{"formula": "Ir1 S1 Si1", "sg": "P2₁", "xc": "DFT (r2SCAN)", "max. EO coefficient rij [pm/V]": 2.91, "maximum electro-optic figure of merit n³r [pm/V]": 151, "highest n³r normalized by the relative permittivity in the field direction [pm/V]": 8.25}
{"formula": "MgScAlO4", "sg": "R3m", "xc": "DFT (r2SCAN)", "max. EO coefficient rij [pm/V]": 0.90, "maximum electro-optic figure of merit n³r [pm/V]": 6.03, "highest n³r normalized by the relative permittivity in the field direction [pm/V]": 0.49}
{"formula": "B3 Ge1 O7 Rb1", "sg": "Pna2₁", "xc": "DFT (r2SCAN)", "max. EO coefficient rij [pm/V]": 1.49, "maximum electro-optic figure of merit n³r [pm/V]": 6.01, "highest n³r normalized by the relative permittivity in the field direction [pm/V]": 1.14}
{"formula": "Ca2TaWN5", "sg": "Cmc21", "xc": "DFT (r2SCAN)", "max. EO coefficient rij [pm/V]": 4.02, "maximum electro-optic figure of merit n³r [pm/V]": 64.9, "highest n³r normalized by the relative permittivity in the field direction [pm/V]": 4.00}